Computed values

CoPdSi2Zr in C2 was studied in HSE06, where its computed energy gap equals 0.00 eV.
Within WC, Al2C4Ti3W3 in P3m1 (+1.6% uniaxial deformation along [0001]) is found to have a computed energy gap of 0.00 eV.
Ag4CoCu3 in P3m1 (+1.5% biaxial (10-10) strain at constant perpendicular cell length) was studied in PBEsol, where its computed energy gap equals 0.00 eV.
Al5Mo in R32 was studied in rev-vdW-DF2, where its computed energy gap equals 0.00 eV.
Within OFR2, C2NNb3 in Immm is found to have a computed energy gap of 0.00 eV.
triclinic CaGe2O5 was studied in PBEsol, where its computed energy gap equals 2.68 eV.
Within r2SCAN+SOC, Ag6CdGe in P4/mmm is found to have a computed energy gap of 0.00 eV.
AgNi2Sc3 in P4/mmm (+2.4% biaxial (100) strain at constant perpendicular cell length) was studied in r2SCAN, where its computed energy gap equals 0.00 eV.
As2BiIn4 in P1 (lattice parameters set to Sn4BiAs2 values) was studied in r2SCAN, where its computed energy gap equals 0.00 eV.
Within LDA, Nb2Se8WZr in Pmm2 is found to have a computed energy gap of 0.00 eV.
Ga5InP2Sb4 in P3m1 (lattice parameters set to InGa5P2As4 values) was studied in rSCAN, where its computed energy gap equals 0.00 eV.
B2CeMn3 in P6/mmm was studied in PBEsol+SOC, where its computed energy gap equals 0.00 eV.
PdS2Tl2 in Cmc21 (lattice parameters set to K2PdS2 values) was studied in PBEsol (remark: doubtful: the gap is so narrow that the bands may be crossed or inverted), where its computed energy gap equals 0.08 eV.
Within PBEsol+D3(BJ), chalcopyrite CuInTe2 (+2% (001) biaxial strain) (remark: doubtful: the gap is so narrow that the bands may be crossed or inverted) is found to have a computed energy gap of 0.04 eV. As measured, CuInTe2 (chalcopyrite, I-42d) has a band gap of 0.94 eV (single crystal, 1.1e+17 carriers per cm³, 300 K, p-type, as-grown with slight In excess, optical absorption).
Within r2SCAN+rVV10, Co2Cu5Ni5 in C2/m (lattice parameters set to Co2Pt5Ni5 values) is found to have a computed energy gap of 0.00 eV.
Within HSE06, Ba3Bi2P4 in C2/c (on the lattice of Ba3In2P4) is found to have a computed energy gap of 0.00 eV.
Y8P4TeSe3 in Imm2 (at 1 GPa) was studied in PBEsol, where its computed energy gap equals 0.00 eV.
Within HISS, AgAu7CuSn3 in Imm2 (+2.4% uniaxial deformation along [010]) is found to have a computed energy gap of 0.00 eV.
Na4TeO5 in I4 was studied in HLE16, where its computed energy gap equals 2.49 eV.
MoNbTe4 in Amm2 (-1.6% uniaxial deformation along [100]) was studied in OFR2, where its computed energy gap equals 0.00 eV.
ScGe3O6H3 in R3m (at 6 GPa) was studied in PBE0, where its computed energy gap equals 3.41 eV.
OZn in P3m1 (+2.4% (0001) biaxial strain) was studied in r2SCAN, where its computed energy gap equals 1.18 eV. In experiments on unstrained OZn (wurtzite, P63mc), the band gap is 3.2 eV.
InAl5As5Sb in Cm was studied in GW (G0W0 from HSE06), where its computed energy gap equals 1.83 eV.
CS2 in Pbcn was studied in DD-r2SCANH, where its computed energy gap equals 5.63 eV.